MgSrBaB2S6 in No. 8, (100) in-plane biaxial strain of +2% | r2SCANh | computed band gap 2.69 eV
GaInCu2Se4 in No. 82, +2% [110] uniaxial strain | HSE06 | computed band gap 1.05 eV
chalcopyrite AlAgS2 | HSE06 | computed band gap 3.18 eV [observed: band gap 3.13 eV (chalcopyrite)]
SnAgP in No. 160 | HSE06 | computed band gap 1.49 eV
La2GeSi in No. 38 | TPSS | computed band gap 0.00 eV
Pt4Cu in No. 87, +1.6% biaxial (001) strain at constant perpendicular cell length | r2SCAN | computed band gap 0.00 eV
SrHOI in No. 186, 3 GPa | GLLB-SC | computed band gap 6.56 eV
LaBi2O4Br in P4/mmm | DD-r2SCANH | computed band gap 2.62 eV
PbSnSSe in R3m, at 1.5 GPa | HSE06 | computed band gap 0.18 eV
Zn2Mg3O5 in No. 139 | evGW0@r2SCAN | computed band gap 4.85 eV
CuGaCl4 in I-4, -1% biaxial strain in the (001) plane | DD-r2SCANH | computed band gap 5.56 eV
YLu2F3Br6 in C2/m, +1% uniaxial strain along [001], other dimensions held | HSE06+D3(BJ) | computed band gap 4.85 eV